gaseous WOCl2 (name: dichlorooxotungsten) was studied in PBE0-D3(BJ)//ωB97X-D3(BJ) (remark: not checked against measurements), where its anion vertical detachment energy equals 1.93 eV. Within CCSD(T)//ωB97X-D3(BJ), gaseous InH3(PMe3) (name: trihydrido(trimethylphosphine)indium) (remark: not checked against measurements; the ion is at best metastable) is found to have an anion vertical detachment energy (the anion is in loosely held pieces) of 1.42 eV. Within ωB97M-V//ωB97X-D3(BJ), gaseous BH2(OH2) (name: aquadihydridoboron) (remark: not checked against measurements) is found to have an anion vertical detachment energy (the anion is in loosely held pieces) of 2.64 eV. Within CCSD(T)//ωB97X-D3(BJ), gaseous CoCl2(OH) (name: dichloro(hydroxo)cobalt) (remark: not checked against measurements; not a one-electron transition, so may not be a spectrum's first strong band) is found to have an anion vertical detachment energy of 4.38 eV. Within r2SCAN-D4//ωB97X-D3(BJ), gaseous TiOCl (name: chlorooxotitanium) (remark: not checked against measurements; an electronic state is unsure) is found to have an anion vertical detachment energy of 1.66 eV. Within ωB97M-V//ωB97X-D3(BJ), gaseous BH3(OH2) (name: aquatrihydridoboron) (remark: not checked against measurements; the ion is at best metastable) is found to have an anion vertical detachment energy (the anion is in loosely held pieces) of 0.53 eV. gaseous OsBr4 (name: osmium tetrabromide) was studied in B2GP-PLYP-D3(BJ)//ωB97X-D3(BJ) (remark: not checked against measurements), where its anion vertical detachment energy equals 4.16 eV. gaseous Zn(OH)(dmap) (name: (1-dimethylamino-2-propoxo)(hydroxo)zinc) was studied in r2SCAN-D4//ωB97X-D3(BJ) (remark: not checked against measurements; the ion is at best metastable), where its anion vertical detachment energy equals 1.15 eV. gaseous CuCl(PMe3) (name: chloro(trimethylphosphine)copper) was studied in r2SCAN-D4//ωB97X-D3(BJ) (remark: not checked against measurements; the ion is at best metastable), where its anion vertical detachment energy equals 0.54 eV. Within PBE0-D3(BJ)//ωB97X-D3(BJ), gaseous Te(iPr) (name: isopropyltellurium) (remark: not checked against measurements) is found to have an anion vertical detachment energy of 1.72 eV. Within PBE0-D3(BJ)//ωB97X-D3(BJ), gaseous Co(O)H2 (name: dihydridooxocobalt) (remark: not checked against measurements; the double hybrid and the other functionals disagree; a ground state's spin is unsure) is found to have an anion vertical detachment energy of 2.27 eV. gaseous Ru(PF3)2 (name: bis(trifluorophosphine)ruthenium) was studied in r2SCAN-D4//ωB97X-D3(BJ) (remark: not checked against measurements), where its anion vertical detachment energy equals 2.61 eV. gaseous GaMe3(PH3) (name: trimethyl(phosphine)gallium) was studied in ωB97M-V//ωB97X-D3(BJ) (remark: not checked against measurements; the ion is at best metastable), where its anion vertical detachment energy equals 0.86 eV. gaseous HfMe(NMe2) (name: (dimethylamido)(methyl)hafnium) was studied in B2GP-PLYP-D3(BJ)//ωB97X-D3(BJ) (remark: not checked against measurements; more diffuse functions might bind the anion more), where its anion vertical detachment energy equals 0.20 eV. gaseous RhCl(CO) (name: carbonylchlororhodium) was studied in ωB97M-V//ωB97X-D3(BJ) (remark: not checked against measurements), where its anion vertical detachment energy equals 2.92 eV. gaseous Fe(C2H4)(CO)4 (name: tetracarbonyl(ethylene)iron) was studied in PBE0-D3(BJ)//ωB97X-D3(BJ) (remark: not checked against measurements), where its anion vertical detachment energy (the anion is in loosely held pieces) equals 2.93 eV. Within r2SCAN-D4//ωB97X-D3(BJ), gaseous ZrClI (name: chloroiodozirconium) (remark: not checked against measurements; a ground state's spin is unsure; probably a little low, as the bonds to iodine come out too short) is found to have an anion vertical detachment energy of 1.44 eV. Within r2SCAN-D4//ωB97X-D3(BJ), gaseous Ni(CO)2(NMe3) (name: dicarbonyl(trimethylamine)nickel) (remark: not checked against measurements; the double hybrid and the other functionals disagree; more diffuse functions might bind the anion more; the ion is at best metastable) is found to have an anion vertical detachment energy of 0.32 eV. Within CCSD(T)//ωB97X-D3(BJ), gaseous SF4Br (name: bromotetrafluorosulfur) (remark: not checked against measurements) is found to have an anion vertical detachment energy of 4.41 eV. gaseous Zr(NEt2) (name: (diethylamido)zirconium) was studied in ωB97M-V//ωB97X-D3(BJ) (remark: not checked against measurements), where its anion vertical detachment energy equals 0.52 eV. Within PBE0-D3(BJ)//ωB97X-D3(BJ), gaseous HfCl(NH2)3 (name: triamidochlorohafnium) (remark: not checked against measurements; the ion is at best metastable) is found to have an anion vertical detachment energy of 1.04 eV. Within ωB97M-V//ωB97X-D3(BJ), gaseous OsF (name: osmium monofluoride) (remark: not checked against measurements) is found to have an anion vertical detachment energy of 2.17 eV. Within PBE0-D3(BJ)//ωB97X-D3(BJ), gaseous InMeF(dmp) (name: (3-dimethylaminopropyl)fluoro(methyl)indium) (remark: not checked against measurements; the ion is at best metastable) is found to have an anion vertical detachment energy (the anion is rearranged) of 1.00 eV. gaseous GeHMe2Cl (name: chlorodimethylgermane) was studied in r2SCAN-D4//ωB97X-D3(BJ) (remark: not checked against measurements; the ion is at best metastable), where its anion vertical detachment energy equals 2.09 eV.